Relaxed structures from a DFT study of Cl on O's site in a stack of amorphous HfO2 between TiN(001) electrodes

They can include metastable forms and reference structures, such as a clean host or a free molecule. Learned potentials proposed many of the starting structures, and made any amorphous part.

A periodic cell (ClHf53N65O105Ti65), relaxed in r2SCAN:
289
Lattice="10.79 0 0 0 10.79 0 -0.3902 -0.1193 27.2244" pbc="T T T"
N 0.313 0.306 0.048
Ti 2.392 0.712 0.04
N 4.468 1.154 0.039
Ti 1.607 4.921 0.045
Ti 5.689 5.717 0.016
N 7.764 6.143 0.036
N 1.137 6.934 0.022
Ti 3.23 7.335 0.042
Ti 6.526 1.67 0.06
N 8.617 1.983 0.052
Ti 10.679 2.302 0.082
Ti 8.153 4.062 0.054
Ti 9.839 6.549 0.075
Ti 7.31 8.134 0.054
Ti 0.74 9.034 0.093
Ti 4.862 9.877 0.067
Ti 9.062 10.766 0.101
Ti 2.803 9.444 2.046
Ti 0.311 0.324 2.147
N 2.387 0.731 2.122
Ti 4.462 1.147 2.115
N 6.529 1.573 2.124
Ti 8.606 1.983 2.136
N 10.689 2.388 2.115
Ti 1.987 2.796 2.088
N 4.042 3.226 2.079
Ti 6.106 3.634 2.077
N 8.186 4.058 2.118
Ti 10.278 4.473 2.077
N 1.56 4.873 2.101
Ti 3.612 5.301 2.071
N 5.694 5.714 2.081
Ti 7.767 6.135 2.123
N 9.849 6.54 2.131
Ti 1.139 6.94 2.131
N 3.215 7.367 2.102
Ti 5.298 7.79 2.114
N 7.357 8.207 2.109
Ti 9.431 8.607 2.071
N 0.726 9.028 2.145
N 4.867 9.865 2.127
Ti 6.93 10.299 2.058
N 9.024 10.702 2.137
Ti 2.384 0.722 4.247
N 4.451 1.152 4.238
Ti 6.529 1.554 4.231
N 8.605 1.976 4.227
Ti 10.68 2.388 4.202
N 1.964 2.805 4.216
Ti 4.036 3.23 4.199
N 6.107 3.639 4.198
Ti 8.186 4.051 4.215
N 10.269 4.467 4.21
Ti 1.562 4.877 4.198
N 3.62 5.294 4.213
Ti 5.683 5.714 4.205
N 7.776 6.132 4.222
Ti 9.854 6.547 4.238
N 1.135 6.956 4.218
Ti 3.205 7.382 4.211
N 5.287 7.79 4.201
Ti 7.368 8.221 4.222
N 9.438 8.62 4.229
Ti 0.722 9.043 4.23
N 2.798 9.451 4.226
Ti 4.867 9.86 4.226
N 6.943 10.281 4.218
N 0.307 0.319 4.253
Ti 9.019 10.688 4.253
N 6.526 1.558 6.335
Ti 8.599 1.976 6.323
Ti 1.941 2.802 6.344
N 4.027 3.22 6.319
Ti 6.106 3.626 6.31
N 8.186 4.047 6.284
Ti 10.279 4.466 6.325
N 5.697 5.711 6.285
Ti 7.777 6.126 6.339
N 9.852 6.537 6.343
Ti 1.11 6.958 6.299
N 3.208 7.372 6.299
Ti 5.306 7.798 6.289
N 7.372 8.209 6.302
N 0.719 9.04 6.336
N 4.867 9.872 6.332
Ti 0.307 0.335 6.361
N 2.367 0.75 6.35
Ti 4.434 1.175 6.384
N 10.67 2.392 6.369
N 1.545 4.88 6.355
Ti 3.63 5.267 6.371
Ti 9.455 8.611 6.367
Ti 2.789 9.467 6.405
Ti 6.937 10.272 6.368
N 9.019 10.691 6.366
Ti 8.175 3.99 8.281
Ti 5.678 5.735 8.333
Ti 3.21 7.343 8.267
Ti 7.37 8.255 8.332
Ti 2.306 0.782 8.408
Ti 6.559 1.547 8.388
N 8.571 1.965 8.444
Ti 4.044 3.293 8.393
N 6.117 3.632 8.388
N 10.261 4.464 8.417
Ti 9.934 6.524 8.42
N 1.14 6.969 8.414
N 5.293 7.798 8.395
Ti 0.697 9.006 8.382
Ti 4.919 9.803 8.374
Ti 9.011 10.712 8.422
N 0.297 0.326 8.545
N 4.43 1.171 8.536
Ti 10.627 2.422 8.518
N 1.93 2.818 8.453
Ti 1.49 4.873 8.477
N 3.605 5.33 8.53
N 7.774 6.125 8.474
N 9.467 8.62 8.535
N 2.812 9.419 8.53
N 6.942 10.262 8.538
O 5.676 5.755 10.419
O 7.617 8.235 10.45
O 0.751 9.23 10.523
O 2.432 0.557 10.629
O 6.481 1.23 10.611
O 10.298 2.152 10.551
O 4.045 3.334 10.607
O 1.625 5.173 10.595
Hf 7.545 6.242 10.589
O 9.766 6.548 10.586
Hf 2.834 9.214 10.644
O 4.763 10.018 10.64
Hf 4.399 1.403 10.676
Cl 8.479 4.037 10.693
Hf 3.71 5.317 10.709
O 8.955 10.626 10.787
Hf 0.364 0.547 11.229
O 3.412 7.36 11.173
Hf 9.752 8.496 11.193
Hf 6.708 9.842 11.284
Hf 8.243 1.809 11.555
Hf 0.578 5.552 12.235
O 5.727 8.46 12.547
O 7.602 6.095 12.674
O 8.358 8.926 12.677
O 1.319 1.361 12.812
O 4.214 1.613 12.783
O 4.242 5.391 12.808
O 10.571 7.392 12.775
O 2.654 9.255 12.837
O -0.071 9.884 12.828
O 7.117 0.289 12.91
O 7.184 2.892 12.948
O 9.634 1.486 12.992
O 1.916 3.984 13.083
O 10.053 4.314 13.085
Hf 3.981 7.453 13.283
O 1.917 6.566 13.565
Hf 2.831 0.41 13.744
Hf 3.834 3.584 13.701
Hf 7.802 4.457 13.888
Hf 7.212 7.722 13.851
Hf 9.023 10.522 13.893
Hf 0.443 2.829 14.029
Hf 0.893 8.435 14.163
O 5.477 7.166 14.704
O 4.488 10.303 14.717
Hf 6.143 0.771 14.768
O 2.491 2.176 14.844
O 7.418 9.376 15.021
O 6.28 4.709 15.102
O 8.095 1.075 15.247
O 5.043 2.357 15.17
O 2.956 7.891 15.191
O 1.795 10.146 15.194
O 8.953 3.837 15.42
O 8.206 6.519 15.356
O 10.008 9.515 15.367
O 3.479 4.509 15.491
O 0.628 4.58 15.497
O -0.028 1.533 15.571
Hf 2.078 5.957 15.65
O 0.32 7.117 15.797
Hf 9.775 5.48 16.431
Hf 6.223 6.201 16.421
Hf 3.811 9.425 16.457
Hf 3.554 2.609 16.626
O 6.185 -0.041 16.724
Hf 9.07 2.265 16.695
Hf 0.463 10.609 16.696
Hf 8.02 9.641 16.96
O 3.314 0.659 17.089
O 4.811 7.757 17.135
O 9.384 0.388 17.455
O 7.373 2.402 17.676
O 10.211 3.628 17.737
O 7.702 5.263 17.705
O 2.136 6.365 17.701
O 2.012 9.284 17.729
O 5.04 5.193 17.819
O 7.279 7.871 17.839
O 2.388 3.599 18.001
O 10.164 9.078 18.023
O 4.953 2.52 18.053
O 1.061 1.092 18.155
O 10.086 6.391 18.286
Hf 0.827 7.733 18.548
O 4.514 9.873 18.496
Hf 5.958 0.825 18.679
Hf 6.424 3.847 18.7
O 7.572 10.413 18.851
Hf 3.316 5.22 18.976
Hf 2.705 0.101 19.082
Hf 5.402 8.088 19.072
Hf 0.711 2.877 19.153
Hf 8.342 6.516 19.416
Hf 9.543 10.373 19.616
O 9.757 1.596 19.798
O 3.82 7.041 19.951
O 6.84 2.119 20.081
O 6.405 6.616 20.089
O 0.723 10.047 20.128
O 4.451 1.001 20.198
O 4.718 4.215 20.239
O 7.662 4.536 20.232
O 8.649 8.479 20.197
O 1.976 1.636 20.443
O 2.084 4.361 20.417
O 1.172 7.085 20.41
O 10.368 3.806 20.581
O 5.968 9.338 20.616
O 3.071 9.64 20.77
Hf 8.553 2.799 20.879
O 9.392 6.254 21.198
Hf 3.446 2.851 21.512
Hf 0.46 5.353 21.527
Hf 5.752 5.381 21.695
Hf 2.795 7.64 21.787
Hf 4.731 10.439 21.821
O 9.068 10.621 21.79
Hf 1.522 -0.011 21.856
Hf 7.661 9.066 21.855
O 3.313 0.961 22.567
O 6.66 7.237 22.643
O 4.98 3.508 22.709
O 4.167 6.168 22.673
O 8.415 2.364 22.786
O 1.719 6.241 22.848
O 4.292 8.664 22.777
O 1.723 9.114 22.927
O 0.538 1.217 23.048
O 2.214 3.552 22.953
O 7.101 4.779 23.005
O 6.451 10.388 22.954
O 10.077 4.8 23.119
Hf 8.554 6.198 23.064
O 9.004 8.204 23.101
Hf 9.436 0.991 23.603
Hf 2.952 5.238 24.328
Hf 5.168 7.557 24.316
Hf 5.931 3.592 24.615
Hf 1.717 2.391 24.678
O 5.123 5.557 24.988
O 3.082 7.263 24.986
Hf 2.318 9.279 24.982
O 8.56 10.518 24.956
O 6.105 1.614 25.064
O 10.343 2.301 25.059
O 3.604 3.305 25.094
Hf 9.834 4.315 25.108
O 1.184 4.562 25.15
O 9.245 6.388 25.051
O 6.939 8.285 25.11
Hf 9.203 8.473 25.119
O 4.537 9.548 25.119
Hf 6.391 10.449 25.068
O 2.119 0.507 25.158
O 7.854 3.888 25.235
O 0.332 8.936 25.207
N 1.595 2.639 27.058
N 5.718 3.56 27.05
N 2.421 9.298 27.134
Ti 3.667 3.093 27.203
N 9.891 4.335 27.204
N 3.229 5.184 27.152
N 4.909 7.658 27.179
N 9.027 8.521 27.216
N 6.555 10.21 27.174

A periodic cell (ClHf53N65O105Ti65), relaxed in r2SCAN:
289
Lattice="10.79 0 0 0 10.79 0 -0.3902 -0.1193 27.2244" pbc="T T T"
N 0.315 0.316 0.049
Ti 2.394 0.715 0.038
N 4.472 1.162 0.04
Ti 5.692 5.724 0.02
N 7.768 6.153 0.039
N 1.14 6.94 0.027
Ti 3.231 7.343 0.04
Ti 6.532 1.682 0.063
N 8.62 1.994 0.055
Ti 10.681 2.313 0.082
Ti 8.158 4.072 0.057
Ti 1.609 4.928 0.052
Ti 9.843 6.56 0.079
Ti 7.313 8.141 0.053
Ti 0.743 9.04 0.093
Ti 4.86 9.886 0.07
Ti 9.067 10.776 0.102
Ti 2.815 9.453 2.047
Ti 0.321 0.335 2.149
N 2.398 0.739 2.12
Ti 4.474 1.156 2.117
N 6.541 1.583 2.128
Ti 8.619 1.994 2.137
N 10.699 2.397 2.122
Ti 1.995 2.803 2.089
N 4.053 3.234 2.084
Ti 6.119 3.641 2.082
N 8.197 4.066 2.128
Ti 10.287 4.479 2.083
N 1.57 4.88 2.107
Ti 3.623 5.308 2.079
N 5.705 5.721 2.085
Ti 7.778 6.141 2.126
N 9.859 6.548 2.134
Ti 1.149 6.946 2.135
N 3.226 7.374 2.102
Ti 5.309 7.798 2.116
N 7.368 8.216 2.109
Ti 9.44 8.616 2.071
N 0.737 9.037 2.142
N 4.879 9.873 2.126
Ti 6.941 10.311 2.061
N 9.036 10.711 2.138
Ti 2.404 0.73 4.245
N 4.472 1.161 4.237
Ti 6.552 1.566 4.239
N 8.625 1.986 4.242
Ti 10.697 2.398 4.22
N 1.984 2.813 4.218
Ti 4.055 3.239 4.207
N 6.126 3.647 4.208
Ti 8.205 4.059 4.227
N 10.286 4.475 4.22
Ti 1.579 4.885 4.201
N 3.638 5.301 4.22
Ti 5.702 5.719 4.209
N 7.794 6.138 4.228
Ti 9.87 6.552 4.242
N 1.153 6.963 4.218
Ti 3.224 7.388 4.209
N 5.306 7.796 4.201
Ti 7.388 8.226 4.221
N 9.457 8.626 4.225
Ti 0.742 9.05 4.224
N 2.818 9.458 4.223
Ti 4.888 9.867 4.221
N 6.964 10.29 4.215
N 0.328 0.327 4.251
Ti 9.04 10.698 4.258
N 2.401 0.759 6.341
N 6.555 1.567 6.336
Ti 1.97 2.817 6.346
N 4.056 3.228 6.332
Ti 6.132 3.638 6.324
N 8.212 4.054 6.313
Ti 10.301 4.474 6.341
N 5.721 5.716 6.295
N 9.876 6.543 6.348
Ti 1.137 6.962 6.295
N 3.234 7.378 6.298
Ti 5.331 7.801 6.285
N 7.399 8.215 6.295
N 0.749 9.045 6.332
N 4.898 9.88 6.325
Ti 0.343 0.341 6.357
Ti 4.467 1.184 6.374
Ti 8.626 1.985 6.357
N -0.091 2.401 6.371
N 1.571 4.889 6.365
Ti 3.657 5.272 6.372
Ti 7.798 6.129 6.351
Ti 9.486 8.616 6.361
Ti 2.821 9.471 6.397
Ti 6.966 10.278 6.356
N 9.05 10.698 6.351
Ti 8.203 3.999 8.32
Ti 5.692 5.736 8.349
Ti 3.243 7.34 8.261
Ti 7.397 8.266 8.319
Ti 2.379 0.781 8.392
Ti 6.569 1.549 8.383
Ti 4.061 3.305 8.408
N 6.14 3.643 8.398
Ti 9.96 6.529 8.425
N 1.169 6.979 8.402
N 5.324 7.804 8.389
Ti 0.745 9.007 8.376
Ti 4.96 9.809 8.367
Ti 9.059 10.695 8.39
N 0.359 0.327 8.535
N 4.472 1.182 8.547
Ti -0.094 2.446 8.485
N 1.973 2.828 8.456
N 10.284 4.472 8.457
Ti 1.528 4.9 8.498
N 7.796 6.133 8.479
N 9.507 8.621 8.524
N 2.857 9.417 8.519
N 6.985 10.269 8.505
N 8.6 1.958 8.552
N 3.636 5.342 8.584
O 5.685 5.786 10.437
O 7.643 8.283 10.448
O 10.442 2.176 10.508
O 0.829 9.219 10.509
O 2.54 0.559 10.576
O 6.544 1.251 10.554
O 1.674 5.281 10.572
Hf 7.565 6.296 10.574
O 9.763 6.564 10.594
Hf 2.92 9.2 10.633
O 4.836 10 10.582
O 9.088 10.609 10.638
Hf 4.479 1.415 10.729
O 4.086 3.333 10.659
Cl 8.294 4.023 10.836
Hf 3.735 5.317 10.83
Hf 0.559 0.552 11.157
Hf 8.484 1.67 11.174
Hf 9.787 8.543 11.182
O 3.493 7.397 11.278
Hf 6.742 9.867 11.307
Hf 0.565 5.599 12.209
O 5.808 8.606 12.633
O 7.617 6.229 12.671
O 8.429 9.06 12.663
O -0.023 10.041 12.731
O 7.299 0.437 12.786
O 4.523 1.216 12.811
O 1.439 1.407 12.753
O 10.584 7.487 12.761
O 2.648 9.344 12.836
O 9.6 1.701 12.869
O 4.338 5.547 12.914
O 1.679 4.09 12.978
O 6.623 3.314 13.139
O 9.922 4.465 13.113
Hf 4.069 7.597 13.363
O 1.879 6.63 13.579
Hf 7.969 4.589 13.839
Hf 2.879 0.564 13.864
Hf 0.464 2.903 13.941
Hf 7.376 7.833 13.89
Hf 9.148 -0.019 13.979
Hf 4.918 3.929 14.033
Hf 0.999 8.584 14.003
Hf 6.067 0.686 14.515
O 4.476 10.173 14.713
O 5.631 7.281 14.75
O 2.231 2.118 15.007
O 7.524 9.564 15.009
O 7.882 1.285 15.131
O 10.192 9.353 15.142
O 4.925 2.2 15.209
O 6.257 4.788 15.162
O 3.008 7.875 15.201
O 10.48 1.254 15.328
O 8.254 6.474 15.302
O 1.887 10.165 15.267
O 8.9 3.819 15.434
O 0.616 4.524 15.484
O 3.564 4.513 15.571
Hf 2.08 5.914 15.571
O 0.377 6.992 16.185
Hf 9.787 5.369 16.523
Hf 6.255 6.349 16.519
Hf 3.816 9.45 16.502
Hf 8.958 2.186 16.638
Hf 3.38 2.633 16.607
Hf 0.364 10.448 16.643
O 6.003 10.701 16.698
O 4.868 7.823 17.142
Hf 7.703 9.673 17.065
O 3.437 0.689 17.24
O 9.219 0.23 17.297
O 7.277 2.395 17.618
O 2.345 6.327 17.647
O 10.15 3.543 17.677
O 7.721 5.271 17.683
O 1.977 9.261 17.73
O 5.108 5.363 17.916
O 7.262 7.817 17.869
O 0.982 1.043 18.02
O 4.85 2.713 18.035
O 2.259 3.601 18.011
O 10.192 9.027 18.043
Hf 0.83 7.555 18.33
O 10.081 6.214 18.413
Hf 5.749 0.914 18.596
O 4.445 9.803 18.588
Hf 6.422 3.884 18.689
O 7.394 10.491 18.896
Hf 3.312 5.152 18.984
Hf 2.606 0.047 19.082
Hf 0.632 2.796 19.121
Hf 5.31 8.017 19.154
Hf 8.338 6.498 19.453
O 9.639 1.559 19.637
Hf 9.494 10.311 19.591
O 6.738 2.163 20.024
O 3.805 6.975 20.026
O 4.385 1.001 20.195
O 7.728 4.512 20.187
O 6.418 6.587 20.156
O 8.575 8.497 20.19
O 0.636 10.156 20.168
O 4.725 4.216 20.269
O 1.179 7.019 20.301
O 1.922 1.629 20.399
O 2.096 4.329 20.457
O 10.353 3.716 20.595
O 5.893 9.237 20.685
Hf 8.49 2.736 20.82
O 2.991 9.625 20.786
O 9.384 6.267 21.216
Hf 3.408 2.853 21.51
Hf 0.434 5.319 21.491
Hf 5.679 5.402 21.733
Hf 2.701 7.635 21.779
Hf 4.67 10.418 21.817
O 8.999 10.652 21.769
Hf 1.47 0.003 21.88
Hf 7.611 9.08 21.875
O 3.263 0.964 22.558
O 8.351 2.377 22.75
O 4.92 3.537 22.735
O 4.105 6.193 22.703
O 6.603 7.253 22.701
O 1.652 6.232 22.831
O 4.179 8.686 22.829
O 1.626 9.11 22.928
O 0.484 1.248 23.044
O 2.183 3.545 22.972
O 7.064 4.787 22.997
O 6.389 10.397 22.956
O 10.048 4.794 23.114
Hf 8.528 6.192 23.069
O 8.965 8.208 23.096
Hf 9.386 1.034 23.596
Hf 2.936 5.234 24.32
Hf 5.142 7.571 24.331
Hf 5.922 3.605 24.619
Hf 1.697 2.397 24.689
O 8.545 10.529 24.941
O 5.109 5.567 24.995
O 9.239 6.402 25.048
O 3.048 7.257 25.005
Hf 2.311 9.278 24.957
O 2.105 0.507 25.145
O 6.108 1.628 25.067
O 10.319 2.316 25.065
O 3.588 3.315 25.107
Hf 9.833 4.336 25.109
O 6.927 8.304 25.124
Hf 9.196 8.486 25.111
O 4.527 9.558 25.14
Hf 6.377 10.458 25.074
O 7.849 3.909 25.232
O 1.172 4.575 25.159
O 0.326 8.937 25.219
N 1.595 2.645 27.06
N 5.72 3.57 27.052
N 2.422 9.304 27.123
Ti 3.669 3.099 27.205
N 9.893 4.346 27.211
N 3.231 5.19 27.167
N 4.912 7.664 27.177
N 9.029 8.531 27.211
N 6.558 10.222 27.178

A periodic cell (ClHf53N65O105Ti65), relaxed in r2SCAN:
289
Lattice="10.79 0 0 0 10.79 0 -0.3902 -0.1193 27.2244" pbc="T T T"
Ti 2.42 0.701 0.036
N 4.493 1.14 0.047
Ti 1.637 4.905 0.044
Ti 5.711 5.699 0.022
N 7.787 6.129 0.048
N 1.163 6.918 0.025
Ti 3.259 7.32 0.048
N 0.337 0.293 0.051
Ti 6.549 1.662 0.067
N 8.64 1.97 0.057
Ti 10.703 2.291 0.078
Ti 8.174 4.049 0.056
Ti 9.866 6.537 0.079
Ti 7.329 8.113 0.062
Ti 0.768 9.018 0.096
Ti 4.886 9.863 0.071
Ti 9.083 10.752 0.105
Ti 0.339 0.308 2.147
N 2.416 0.713 2.115
Ti 4.494 1.131 2.126
N 6.557 1.556 2.134
Ti 8.63 1.969 2.148
N 10.718 2.372 2.103
Ti 2.021 2.783 2.093
N 4.074 3.209 2.09
Ti 6.136 3.616 2.072
N 8.213 4.042 2.132
Ti 10.303 4.456 2.079
N 1.59 4.855 2.102
Ti 3.645 5.284 2.087
N 5.723 5.694 2.101
Ti 7.792 6.114 2.137
N 9.876 6.522 2.136
Ti 1.171 6.92 2.132
N 3.245 7.347 2.11
Ti 5.326 7.767 2.127
N 7.383 8.189 2.12
Ti 9.454 8.588 2.079
N 0.754 9.01 2.143
Ti 2.837 9.424 2.054
N 4.896 9.845 2.136
Ti 6.954 10.281 2.064
N 9.05 10.685 2.138
N 0.335 0.296 4.241
Ti 2.417 0.698 4.242
N 4.485 1.128 4.242
Ti 6.559 1.541 4.248
N 8.638 1.956 4.234
Ti 10.712 2.374 4.185
N 1.998 2.785 4.205
Ti 4.08 3.214 4.218
N 6.144 3.616 4.237
Ti 8.21 4.03 4.232
N 10.301 4.446 4.21
Ti 1.596 4.86 4.205
N 3.658 5.274 4.23
Ti 5.723 5.681 4.242
N 7.806 6.109 4.245
Ti 9.881 6.522 4.244
N 1.167 6.936 4.218
Ti 3.243 7.358 4.218
N 5.32 7.765 4.222
Ti 7.395 8.195 4.235
N 9.465 8.597 4.232
Ti 0.75 9.015 4.225
N 2.829 9.425 4.228
Ti 4.907 9.834 4.245
N 6.974 10.258 4.234
Ti 9.041 10.663 4.245
Ti 0.326 0.304 6.334
N 2.397 0.718 6.322
N 6.563 1.529 6.35
Ti 8.646 1.949 6.32
N -0.078 2.37 6.339
Ti 1.987 2.776 6.313
N 4.065 3.195 6.323
N 8.232 4.017 6.319
Ti 10.308 4.444 6.323
N 1.586 4.861 6.347
N 5.741 5.683 6.329
N 9.888 6.512 6.343
Ti 1.148 6.94 6.301
N 3.245 7.346 6.314
Ti 5.34 7.763 6.317
N 7.404 8.183 6.335
N 0.746 9.014 6.329
N 4.9 9.839 6.345
Ti 4.464 1.14 6.375
Ti 6.159 3.592 6.416
Ti 3.674 5.254 6.394
Ti 7.815 6.092 6.374
Ti 9.485 8.585 6.363
Ti 2.815 9.434 6.396
Ti 6.973 10.257 6.396
N 9.048 10.663 6.372
Ti 8.312 3.938 8.342
Ti 3.241 7.322 8.3
Ti 2.307 0.713 8.358
Ti 6.6 1.441 8.398
N 8.646 1.929 8.427
N 2 2.798 8.396
Ti 4.016 3.24 8.373
N 10.315 4.445 8.411
Ti 5.723 5.768 8.372
Ti 9.972 6.503 8.407
N 1.179 6.946 8.411
N 5.327 7.758 8.446
Ti 7.407 8.238 8.384
Ti 0.712 8.969 8.381
Ti 4.935 9.766 8.392
N 0.312 0.297 8.498
N 4.421 1.13 8.515
N 6.174 3.565 8.536
Ti 1.531 4.869 8.452
N 7.828 6.083 8.52
N 9.491 8.58 8.507
N 2.825 9.387 8.522
Ti 9.061 10.7 8.476
Ti -0.048 2.415 8.561
N 3.661 5.298 8.573
N 6.971 10.228 8.606
O 0.066 2.403 10.405
O 5.833 5.479 10.521
O 7.624 8.205 10.508
O 0.751 9.143 10.505
O 2.308 0.504 10.551
O 6.321 1.372 10.579
O 1.649 5.166 10.579
Hf 7.76 6.23 10.627
O 9.827 6.52 10.611
O 4.766 10.023 10.642
Hf 4.178 1.23 10.676
O 4.161 3.305 10.656
Hf 6.253 3.4 10.694
Hf 2.772 9.208 10.661
O 9.063 10.531 10.665
Hf 3.632 5.369 10.761
Cl 8.622 3.798 10.92
O 3.458 7.366 11.049
Hf 0.166 0.689 11.243
Hf 9.761 8.548 11.248
Hf 6.812 10.023 11.283
Hf 0.574 5.579 12.249
O 5.731 8.504 12.543
O 4.154 1.538 12.731
O 7.627 6.129 12.749
O 8.309 9.095 12.662
O 1.384 1.308 12.77
O 9.778 1.586 12.846
O 6.125 3.497 12.774
O 4.212 5.525 12.807
O 10.435 7.375 12.846
O 2.676 9.256 12.814
O -0.106 9.872 12.819
O 6.941 0.337 12.964
O 2.015 4.001 13.028
O 10.131 4.34 13.092
Hf 4.015 7.541 13.305
O 1.861 6.626 13.545
Hf 4.02 3.604 13.686
Hf 8.976 0.006 13.765
Hf 2.817 0.42 13.789
Hf 7.56 4.437 13.845
Hf 0.508 2.815 13.897
Hf 7.216 7.851 13.86
Hf 0.797 8.459 14.166
O 5.484 7.277 14.735
Hf 6.115 0.691 14.825
O 2.51 2.189 14.826
O 4.43 10.266 14.801
O 8.024 1.4 15.041
O 7.339 9.516 15.038
O 6.212 4.822 15.141
O 5.043 2.35 15.162
O 2.935 7.886 15.198
O 1.727 10.125 15.201
O 9.88 9.666 15.321
O 8.801 4.01 15.391
O -0.055 1.629 15.525
O 3.473 4.528 15.467
O 0.565 4.657 15.477
O 8.139 6.721 15.459
Hf 2.05 5.952 15.604
O 0.28 7.205 15.801
Hf 9.721 5.577 16.386
Hf 6.194 6.338 16.471
Hf 3.673 9.402 16.478
Hf 9.01 2.381 16.604
Hf 3.538 2.638 16.602
Hf 0.381 10.706 16.642
O 6.311 0.069 16.788
Hf 8.054 9.644 16.953
O 3.208 0.695 17.074
O 4.738 7.784 17.174
O 9.289 0.497 17.355
O 7.387 2.481 17.715
O 10.18 3.682 17.697
O 7.639 5.326 17.737
O 2.071 6.391 17.683
O 4.99 5.227 17.816
O 1.954 9.318 17.755
O 7.198 7.923 17.886
O 4.941 2.515 18.039
O 2.363 3.613 17.989
O 10.111 9.169 17.988
O 0.966 1.106 18.18
O 10.014 6.464 18.268
Hf 0.767 7.773 18.53
O 4.497 9.951 18.47
Hf 5.989 0.858 18.717
Hf 6.372 3.891 18.689
Hf 3.264 5.262 18.95
O 7.607 10.445 18.895
Hf 2.667 0.15 19.068
Hf 0.655 2.92 19.115
Hf 5.351 8.155 19.097
Hf 8.289 6.551 19.426
Hf 9.531 10.432 19.622
O 9.726 1.64 19.837
O 3.773 7.077 19.946
O 6.82 2.162 20.114
O 6.357 6.69 20.118
O 0.711 10.053 20.134
O 4.434 1.054 20.233
O 4.674 4.246 20.233
O 8.66 8.502 20.202
O 7.573 4.593 20.264
O 1.949 1.666 20.436
O 2.045 4.388 20.402
O 1.134 7.114 20.395
O 10.313 3.882 20.527
O 5.96 9.407 20.617
O 3.072 9.674 20.767
Hf 8.521 2.861 20.892
O 9.349 6.273 21.21
Hf 3.44 2.861 21.471
Hf 0.438 5.391 21.502
Hf 5.755 5.38 21.679
Hf 1.511 0.001 21.847
Hf 2.785 7.658 21.774
Hf 7.661 9.077 21.848
Hf 4.715 10.476 21.838
O 9.074 10.624 21.811
O 3.288 0.983 22.585
O 4.979 3.515 22.696
O 4.17 6.185 22.664
O 6.656 7.249 22.656
O 8.416 2.377 22.791
O 1.717 6.249 22.83
O 4.273 8.683 22.786
O 2.228 3.56 22.947
O 1.71 9.128 22.926
O 7.093 4.785 23.016
O 6.448 10.39 22.97
O 0.539 1.23 23.052
O 10.075 4.808 23.112
Hf 8.544 6.207 23.078
O 8.995 8.214 23.112
Hf 9.435 0.996 23.597
Hf 2.966 5.228 24.289
Hf 5.178 7.555 24.302
Hf 5.944 3.591 24.596
Hf 1.74 2.381 24.651
O 5.132 5.551 24.987
O 3.093 7.251 24.988
Hf 2.339 9.268 24.965
O 8.578 10.517 24.965
O 6.125 1.611 25.071
O 10.364 2.3 25.064
O 3.624 3.3 25.092
Hf 9.854 4.311 25.1
O 1.207 4.553 25.147
O 9.266 6.388 25.059
O 6.951 8.274 25.125
Hf 9.222 8.473 25.12
O 4.556 9.537 25.131
Hf 6.409 10.444 25.073
O 2.135 0.496 25.162
O 7.87 3.888 25.238
O 0.354 8.919 25.217
N 1.621 2.626 27.065
N 5.74 3.549 27.06
N 2.446 9.285 27.131
Ti 3.694 3.081 27.204
N 9.916 4.325 27.203
N 3.256 5.169 27.176
N 4.932 7.642 27.197
N 9.05 8.507 27.22
N 6.578 10.198 27.183
